Computed values

InP (F-43m) at a substitutional Ge doping level of 7.3×10²⁰ cm⁻³ (P-site dopant fraction x = 3.7%), periodic array of neutral dopants, at the undoped r2SCAN+rVV10 lattice, no spin-orbit coupling | TASK on r2SCAN geometries (remark: not checked against measurements; the mass is rough, as the band is strongly mixed) | zone-folding-corrected Fermi velocity ratio vF(doped)/vF(undoped band): 0.97
a-InGaZnO_x (In:Ga:Zn = 4:2:3) | r2SCAN (remark: a learned potential made the glass) | share of linked metal-oxygen polyhedra that share a corner: 79 % | share of linked metal-oxygen polyhedra that share an edge: 20 % | share of linked metal-oxygen polyhedra that share a face: 0 %
tetragonal (P42/nmc) phase of Hf0.5Zr0.5O2 doped with Sc on 12.5% of cation sites, with 3.12% of the O sites vacant for charge compensation, clamped to the polar phase's (001) plane at 0% biaxial strain, in its own lowest orientation, one quasi-random Hf14Zr14Sc4O62 cell | r2SCAN+rVV10 | mean Bader charge on Sc atoms: 2.12 e | mean Bader charge on Hf atoms: 2.73 e | mean Bader charge on Zr atoms: 2.69 e | mean Bader charge on O atoms: -1.36 e
Y4RuCd (space group F-43m), r2SCAN structure | PBEsol + Boltzmann transport with a constant relaxation time (remark: the same calculation in r2SCAN missed its lab check on Hall coefficients for a constant mean free path) | ordinary Hall coefficient for ωcτ ≪ 1 at 295 K (RH < 0 for electrons): 4.80 ×10⁻¹⁰ m³/C
low-density a-InGaZnO4 model with ρ = 5.53 g·cm⁻³, H atom (of a hydroxyl; nearest O at 0.986 and 1.85 Å; its O has Zn at 2.12 Å (which has 4 O), In at 2.17 Å (5 O), In at 2.21 Å (6 O)) at interstitial H (charge +1; as a hydroxyl; nearest metals In at 2.5 Å, Zn at 2.6 Å, In at 2.6 Å, Zn at 2.7 Å and Ga at 2.9 Å) | HSE06 on r2SCAN geometries (remark: such values missed their lab check, which had only other elements; a learned potential made the glass; includes a lasting rearrangement of the glass) | ²H QCC (C_Q): 0.231 MHz | asymmetry parameter of the nuclear quadrupole interaction: 0.04
pristine Ru(0001), reaction thiophene → C4H4S* (with its ring open), 1.01 nm² cell, gas at 10 Pa | transition-state theory on r2SCAN+rVV10 (remark: this method missed its lab check on sticking probabilities) | Arrhenius activation energy of the reaction from the adsorbed state at 250 °C: 0.21 eV | log10 of the frequency factor for reaction of the adsorbed molecule in s⁻¹ at 250 °C: 13.5 | lg(k/s⁻¹) for the reaction starting from the adsorbed state, 250 °C: 11.5 | log10 of the backward rate constant (s⁻¹) at 250 °C: 0.9 | lg of the reactive collision probability at the surface at 250 °C: 0.0
dried amorphous SiO2, with strained, exposed Si and 1.4 free OH per nm², N atom (bonded to 3 H, and to Si of the surface) of intact adsorbed NH3, coverage 0.69 per nm² | HSE06 ΔSCF on r2SCAN+rVV10 geometries (remark: its lab check passed, but had no case like this; one small patch, and a learned potential made the glass; the surface is metastable, as it has a lower form) | EB(N 1s) (adsorbate-free surface E_vac = 0, calibrated to one experimental line): 408.46 eV
hydroxylated monoclinic HfO2(-111) with terminal and bridging OH densities of 2.3 and 2.3 nm⁻² respectively, band of the O-C stretch of CH3 bonded to O (mixed with the rock of CH3 bonded to O; the higher in wavenumber of 2 such; one mode per cell) at the reacting site after the step O-H* + Hf(OMe)4 → O-Hf(OMe)3* + MeOH, 1.3 nm² cell | r2SCAN+rVV10 (remark: such values missed their lab check in r2SCAN+rVV10; the product may have lower forms) | ω_harm: 1201 cm^-1 | ω_harm (D in place of H): 1198 cm^-1
4H-SiC (space group P63mc), Zr on Si's site, 4H polytype, charge 0, on the Si site with 4 C at 1.88 to 1.89 Å, atom: Si with 4 C at 1.88 to 1.93 Å, 4.9 Å from the defect | PBEsol ΔSCF on r2SCAN geometries (remark: such values missed their lab check; the frozen core may make Si's shifts 10 to 20% too large) | Si 2p XPS chemical shift vs. the equivalent site in the defect-free crystal: 0.14 eV | Si 2p core-level binding energy shift relative to the average over Si sites in the perfect crystal: 0.12 eV
Ce-substituted Pca2₁ HfO2, 9.38% of cation sites, stress-free, one quasi-random Hf29Ce3O64 cell | r2SCAN+rVV10 | direction-averaged clamped-strain static permittivity: 22.9 | static dielectric constant for E ∥ a (long axis), clamped cell: 20.2 | ε22^S (static): 24.4 | low-frequency dielectric constant along [001], the polar axis, at constant strain: 24.1
diamond cubic Si, B_{Si}–Cr_{i} center, charge 0, spin 5/2, about C3v symmetry | r2SCAN on HSE06 geometries | spin population summed over all B atoms: 0.08 electrons | spin population summed over all Cr atoms: 3.59 electrons | spin population summed over all Si atoms: 1.33 electrons
gaseous boron trifluoride (BF3), B atom (bonded to 3 F), isolated molecule | r2SCAN ΔSCF on r2SCAN+rVV10 geometries | B 1s photoelectron peak position on a vacuum-referenced binding-energy scale calibrated with one experimental line: 202.91 eV | ΔEB(B 1s) relative to B bound to 3 Cl in BCl3(g): 2.93 eV | initial-state contribution to the B 1s core-level shift relative to B bonded to 3 Cl in gas-phase BCl3: 0.44 eV | B 1s BE shift due to final-state effects, referenced to B with 3 bonded Cl neighbors in BCl3 vapor: 2.49 eV
B on the Si site at the coincidence interface between B20 CoSi(001) and Ti-terminated TiN(111), substituting on the most compressed Si site, one solute atom per 1.15 nm², matched at 6:15 surface cells, rotated by 0°, TiN strained by 1.5% and -2.4% | r2SCAN (remark: not checked against measurements; an idealized interface, with no sites tried inside the TiN; the host has moments that may be an artifact; the interface was relaxed in a higher electronic state) | impurity segregation energy with respect to a substitutional lattice site in bulk CoSi (negative if bound): -0.46 eV
pristine Mo(110), reaction Hf(OtBu)4 → Hf(OtBu)3* + OtBu* (Hf(OtBu)4 = tetrakis(tert-butoxo)hafnium), 1.54 nm² cell, gas at 10 Pa | transition-state theory on optB88-vdW//r2SCAN+rVV10 (remark: r2SCAN+rVV10 missed its lab check on sticking probabilities) | Arrhenius activation energy of the reaction from the adsorbed state at 250 °C: 0.40 eV | lg(k/s⁻¹) for the reaction starting from the adsorbed state, 250 °C: 9.7 | log10 of the backward rate constant (s⁻¹) at 250 °C: 2.7 | lg of the reactive collision probability at the surface at 250 °C: 0.0
Cu2As (space group P4/nmm), r2SCAN structure | PBEsol | ρ₀λ product along a (constant mean free path approximation): 9.36 ×10⁻¹⁶ Ω m² | ρλ along the c axis at constant λ: 12.5 ×10⁻¹⁶ Ω m² | ρ0λ from the directionally averaged conductivity in the constant-mean-free-path approximation: 10.2 ×10⁻¹⁶ Ω m²
beta-Si3N4, C_{Si}–V_{N} center, charge -2, C1 symmetry | RPBE at r2SCAN's lattice (remark: further local modes may be missing) | mean separation of the defect's carbon atom from 2 neighbouring nitrogen atoms: 1.461 Å
amorphous In-Ga-Zn oxide (In:Ga:Zn = 1:3:2), Ga atom (bonded to 4 O; 3.24 Å from the defect) at an O vacancy holding two H (charge 0; as two H on metals; the missing O was bonded to 2 In and 1 Ga; nearest metals In at 1.8 Å, Ga at 1.8 Å, In at 2.3 Å, Ga at 3.1 Å and Ga at 3.2 Å) | r2SCAN (remark: not checked against measurements; a learned potential made the glass; with the core hole its sign may differ) | initial-state Ga 1s core-level binding energy shift relative to the Ga average in the defect-free film: 0.10 eV | change in the atom's initial-state Ga 1s binding energy on introducing the defect: 0.17 eV
OsSc3C4 (space group Immm, No. 71), r2SCAN structure, axes a < b < c | LAK | Sharvin conductance per unit area through the (111) plane: 0.445 ×10¹⁵ S/m²
amorphous In-Ga oxide (In:Ga = 1:2), In atom (bonded to 6 O at 2.04 to 2.40 Å), defect-free, quenched sample 2 | LAK on r2SCAN geometries (remark: such values missed their lab check, which had only other elements; a learned potential made the glass) | ¹¹⁵In nuclear quadrupole coupling constant (C_Q): -288 MHz
bare (010) surface of NiSi (space group Pnma, b < a and b < c), surface Ni atom (bonded to 4 Si, and to Cl of the adsorbate; 0.1 Å above the adsorbate-free surface's top heavy atom; one of 2 alike) beside reacted MoCl5 (split into Cl4Mo (on Ni and Si) and Cl (on Si)), coverage 0.89 per nm² | r2SCAN on r2SCAN+rVV10 geometries (remark: the thin slab distorts; the surface is metastable, as it has a lower form; other products may be lower) | Q_Bader of Ni (ground state): -0.40 e | Q_Bader of Ni (final state, incl. core-hole charge): -0.01 e
gaseous ZrMe4, name: tetramethylzirconium | ωB97X-D3(BJ) | distance from the zirconium centre to a ligand carbon atom: 2.216 Å | C–Zr–C interatomic angle: 109 deg
bare Al(110) following fluorine adsorption, 13.3 × 10¹⁴ cm⁻² F added, reaction 1/2 F2(g) → F(surface), 0.90 nm² cell | r2SCAN+rVV10 (remark: this method missed its lab check; a rebuilt layer, which a real surface needn't reach) | mean energy of reaction for building up this coverage from zero: -4.82 eV | coverage-averaged reaction energy, 8.9 nm⁻² → this coverage: -4.88 eV
surface reaction RhH(PF3)4_ads → RhH(PF3)3_ads + PF3_ads at the Al/Rh-terminated (110) surface of RhAl | rev-vdW-DF2 (remark: this method puts whole depositions too far uphill) | reaction energy for separately adsorbed reactants and products: -3.12 eV
TiAl3 (space group I4/mmm, No. 139), Mg_{Ti} defect, D022 structure | r2SCAN (remark: not checked against measurements) | formation energy relative to the most stable Mg site in the extreme Al-rich limit, where a native defect has zero formation energy: 0.00 eV | formation energy relative to the most stable Mg site in the extreme Ti-rich limit, where a native defect has zero formation energy: 1.37 eV | ΔEf relative to the most stable Mg site (midpoint chemical potentials): 0.05 eV
gas-phase dissociative ionization e⁻ + Si(NMe2)(OEt) → Si(NMe2)⁺ + OEt + 2 e⁻ | ωB97M-V//ωB97X-D3(BJ) (remark: not checked against measurements; a structure keeps a stray imaginary mode) | thermochemical threshold at 0 K: 10.82 eV
scandium-doped wurtzite AlN (16.7% of cation sites), stress-free, one quasi-random Al40Sc8N48 cell, uniform polarization reversal through the layered hexagonal structure | LDA (remark: the same calculation in r2SCAN+rVV10 missed its lab check; real films switch at far lower fields) | ideal coercive field from the steepest point of the switching energy profile, forward: 17.1 MV/cm | intrinsic Ec from the steepest slope of the path (backward): 17.2 MV/cm
P21/c Hf0.5Zr0.5O2 co-doped with 12.5% Nb on the cation sublattice and 6.25% N on the anion sublattice, stress-free, one quasi-random Hf14Zr14Nb4O60N4 cell | r2SCAN+rVV10 | effective coordination of Nb atoms: 6.5 | mean Nb bond length: 2.070 Å | effective coordination of Hf atoms: 6.7 | mean Hf bond length: 2.128 Å | effective coordination of Zr atoms: 6.7 | mean Zr bond length: 2.140 Å
aqueous cleavage of the Ga-O bond of Ga(OH)2(H2O)-OZn(OH)(H2O)2 (a cluster model of an oxide of In, Ga, Zn or Sn, such as IGZO or ITO) by oxalic acid, 3 further explicit waters, etchant at 1 mol/L, a path on which the metal first binds the new group | r2SCAN-D4/SMD//B3LYP-D4 (remark: this method missed its lab check; rough, as its top isn't a saddle; the metal has fewer neighbors than in many solids, so may react far more easily than its film; the metal may hold too few waters; ωB97M-V's barriers on metals are below measured ones; forms with a further bridge, which can be much lower, were left out) | activation free energy at 25 °C (largest rise from the reactants or any earlier minimum): 43.3 kJ mol⁻¹ | log10 of the pseudo-first-order Eyring rate constant per bond in s⁻¹ at 25 °C and 1 mol/L etchant: 5.2
near-interface Mg_Ga with added H in a-SiO2/a-InGaZnO4 (model 2), 3.9 Å into the amorphous InGaZnO4 from interface 1 | HSE06 (remark: one site in one model) | total spin magnetization in charge state 0: 0.00 μ_B
2H-AlN, Ge_{N} defect, charge +2, spin 3/2, about C3v symmetry, nucleus: Al with 4 N at 1.86 to 1.90 Å, 4.9 Å from the atom with the most spin, mean of 6 alike | PBEsol on HSE06 geometries | ²⁷Al CQ: -3.67 MHz | spin-up minus spin-down electron count in the atom's Voronoi cell: 0.007 electrons
reaction Co(CH3C(O)CHC(CH2)O)(acac)2* → Co(acac)2* + CH3C(O)CHC(CH2)O* on Si-terminated CoSi2(111), acac: acetylacetonate | rev-vdW-DF2 (remark: this method missed its lab check; no saddle, as the path falls straight to the products; the top lies below the separated reactants or products) | activation energy along the proposed path, from the adsorbed reactant: -0.06 eV
the reaction HCl* → Cl* + H* on Rh(111) precovered with 6.0 N per nm², 1.01 nm² cell | r2SCAN+rVV10//rev-vdW-DF2 (remark: the same calculation in rev-vdW-DF2 missed its lab check on clean surfaces' barriers; the layer has a lower arrangement that the search missed; the layer rearranges into a lower form than its reference; the slab's lower magnetic state isn't used) | energy barrier for the surface reaction from the adsorbed initial state: 0.08 eV